- Nb3TiO8 (Cmmm), (010) surface, 10.4 Å film: PW91 density of electronic states g(E) within roughly 0.2 eV on either side of the Fermi level 0.582 states/eV per atom
- PdAl2 (Fm-3m), (311) surface, 8.9 Å film: DFT (PBEsol) density of electronic states g(E) within roughly 0.2 eV on either side of the Fermi level 0.485 states/eV per atom
- ZrCrRu$_{2}$(110) (P4/mmm), 6.7 Å thick: RPBE density of electronic states g(E) within roughly 0.2 eV on either side of the Fermi level 1.422 states/eV per atom, electron spin polarization in an energy window around E$_{F}$ 39.04 %, largest on-site spin moment 3.044 μB
- Fe$_{2}$CoNi(110) (P4/mmm), 3.4 Å thick: vdW-DF-C09 density of electronic states g(E) within roughly 0.2 eV on either side of the Fermi level 1.296 states/eV per atom, electron spin polarization in an energy window around E$_{F}$ -60.89 %, largest on-site spin moment 2.805 μB
- LaPd$_{2}$As$_{2}$(100) (I4/mmm), 10.6 Å thick: DFT (LDA) density of electronic states g(E) within roughly 0.2 eV on either side of the Fermi level 0.389 states/eV per atom
- IrCoSi2, (001) film, about 9 Å thick, with Ru for the outermost Ir: DFT (PBE) density of electronic states g(E) within roughly 0.2 eV on either side of the Fermi level 0.509 states/eV per atom
- HfNi3 (R-3m), (0001) surface, 6.3 Å film: DFT (PBEsol) density of electronic states g(E) within roughly 0.2 eV on either side of the Fermi level 0.875 states/eV per atom
- W6Mo (C2/m), (110) surface, 13.0 Å film: revPBE density of electronic states g(E) within roughly 0.2 eV on either side of the Fermi level 0.657 states/eV per atom
- NbMoN$_{2}$(11-20) (P-6m2), 8.8 Å thick: DFT (PBEsol) density of electronic states g(E) within roughly 0.2 eV on either side of the Fermi level 0.380 states/eV per atom
- NbWS$_{4}$ (Pm), free-standing 2D crystal, 2 layers thick: DFT (r2SCAN) density of electronic states g(E) within roughly 0.2 eV on either side of the Fermi level 0.441 states/eV per atom
- Li$_{2}$MgTl(110) (Fm-3m), 4.7 Å thick: DFT (PBEsol) density of electronic states g(E) within roughly 0.2 eV on either side of the Fermi level 0.491 states/eV per atom
- hcp iron: DFT (r2SCAN) density of electronic states g(E) within roughly 0.2 eV on either side of the Fermi level 1.089 states/eV per atom, mean Fermi velocity ⟨v$_{F}$⟩ 4.021 10⁵ m/s
- Mn$_{2}$FeO$_{6}$ (Cmce), free-standing 2D crystal, 2 layers thick: DFT (LDA) (remark: not the ground state) density of electronic states g(E) within roughly 0.2 eV on either side of the Fermi level 0.683 states/eV per atom, electron spin polarization in an energy window around E$_{F}$ -98.76 %, largest on-site spin moment 2.720 μB
- LiAg$_{2}$Ge(110) (Fm-3m), 9.1 Å thick: DFT (PBEsol) density of electronic states g(E) within roughly 0.2 eV on either side of the Fermi level 0.332 states/eV per atom
- LaY (R3m): DFT (PBE) density of electronic states g(E) within roughly 0.2 eV on either side of the Fermi level 1.567 states/eV per atom
- CdAg (P-6m2): PBE+D3 density of electronic states g(E) within roughly 0.2 eV on either side of the Fermi level 0.306 states/eV per atom, mean Fermi velocity ⟨v$_{F}$⟩ 12.46 10⁵ m/s
- Si5C (P3m1), (11-20) surface, 5.4 Å film: PW91 density of electronic states g(E) within roughly 0.2 eV on either side of the Fermi level 0.276 states/eV per atom
- HfTiMo$_{2}$Si$_{4}$ (C2/m): DFT (PBEsol) density of electronic states g(E) within roughly 0.2 eV on either side of the Fermi level 0.297 states/eV per atom
- ZrTiSe$_{4}$ (P2/m), free-standing 2D crystal, 1L nanosheet: PBE+D3(BJ) (remark: doubtful) density of electronic states g(E) within roughly 0.2 eV on either side of the Fermi level 0.170 states/eV per atom
- RuMo(11-20) (R-3m), 5.5 Å thick: DFT (PBEsol) density of electronic states g(E) within roughly 0.2 eV on either side of the Fermi level 1.318 states/eV per atom
- rutile-type ruthenium dioxide(001), 6.2 Å thick: vdW-DF-C09 density of electronic states g(E) within roughly 0.2 eV on either side of the Fermi level 0.574 states/eV per atom
- cobalt, (0001)-cut slab, ca. 10 Å thick, outermost cobalt exchanged for aluminum: DFT (PBE) density of electronic states g(E) within roughly 0.2 eV on either side of the Fermi level 0.882 states/eV per atom, electron spin polarization in an energy window around E$_{F}$ -47.59 %, largest on-site spin moment 1.699 μB
- WFeCo$_{2}$P$_{2}$(100) (Pmn2$_{1}$), 5.4 Å thick: DFT (PBEsol) density of electronic states g(E) within roughly 0.2 eV on either side of the Fermi level 0.942 states/eV per atom, electron spin polarization in an energy window around E$_{F}$ -3.26 %, largest on-site spin moment 1.309 μB
- MnRh (Pm-3m): DFT (LDA) density of electronic states g(E) within roughly 0.2 eV on either side of the Fermi level 0.789 states/eV per atom, mean Fermi velocity ⟨v$_{F}$⟩ 4.330 10⁵ m/s, electron spin polarization in an energy window around E$_{F}$ 64.76 %, largest on-site spin moment 3.195 μB; vs experimental value: MnRh (tetragonal CuAu (L1_0) type, P4/mmm): ordered moment 2.3 μB (for Mn, 77 K, neutron diffraction)
- Fe$_{2}$Pt$_{3}$Ni(001) (P2/m), 19.8 Å thick: WC density of electronic states g(E) within roughly 0.2 eV on either side of the Fermi level 1.038 states/eV per atom, electron spin polarization in an energy window around E$_{F}$ -57.06 %, largest on-site spin moment 3.148 μB
- PdNi$_{5}$Al$_{6}$(001) (C2/m), 18.4 Å thick: BLYP density of electronic states g(E) within roughly 0.2 eV on either side of the Fermi level 0.437 states/eV per atom
- TiW$_{4}$(0001) (R-3m), 4.6 Å thick: DFT (PBE) density of electronic states g(E) within roughly 0.2 eV on either side of the Fermi level 1.334 states/eV per atom
- δ′-NbN (P63/mmc), (10-10) surface, 5.1 Å film: DFT (LDA) density of electronic states g(E) within roughly 0.2 eV on either side of the Fermi level 0.794 states/eV per atom
- CaAg(100) (Cmcm), 4.0 Å thick: DFT (PBEsol) density of electronic states g(E) within roughly 0.2 eV on either side of the Fermi level 0.447 states/eV per atom
- face-centered cubic zirconium: DFT (PBE) density of electronic states g(E) within roughly 0.2 eV on either side of the Fermi level 1.519 states/eV per atom, mean Fermi velocity ⟨v$_{F}$⟩ 4.773 10⁵ m/s
- WAlBi(100) (I4mm), 7.0 Å thick: WC density of electronic states g(E) within roughly 0.2 eV on either side of the Fermi level 0.665 states/eV per atom
- alpha-tin monoxide: PBE+D3 density of electronic states g(E) within roughly 0.2 eV on either side of the Fermi level 0.038 states/eV per atom